DFT results

clean Rh(111), surface Rh atom (bonded to H and 9 Rh, and to B of the adsorbate; 0.1 Å above the adsorbate-free surface's top heavy atom; one of 3 alike) beside intact adsorbed BH3, adsorbate coverage of 1.01 per nm² by PBEsol ΔSCF on r2SCAN+rVV10 geometries (remark: its lab check passed, but had no case like this) => Rh 3d5/2 BE (vs. E_F, one-point calibration to experiment) 307.13 eV, Rh 3d5/2 binding energy shift relative to the substrate peak -0.08 eV